DFT results

r2SCAN+U run on ordered Ba0.75Sr0.25Y2CuO5 (space group Pm) finished: average volume per atom = 13.6 A^3/atom
r2SCAN meta-GGA run on RhCoHf2 (space group P4/mmm) finished: average volume per atom = 16.6 A^3/atom
r2SCAN meta-GGA run on TaUCe2N6 (space group P21/c) finished: average volume per atom = 13.7 A^3/atom
r2SCAN meta-GGA run on ZnRuCo2N (space group P4/mmm) finished: average volume per atom = 11.1 A^3/atom
r2SCAN+rVV10 run on Cm2SeCl4 (space group C2/c) finished: average volume per atom = 25.2 A^3/atom
r2SCAN+rVV10 run on Ce2RbS4 (space group Pnma) finished: average volume per atom = 27.7 A^3/atom
r2SCAN meta-GGA run on FeNaSe2 (space group C2/c) finished: average volume per atom = 24.6 A^3/atom
r2SCAN meta-GGA run on Pt3Ba (space group R-3m) finished: average volume per atom = 24.6 A^3/atom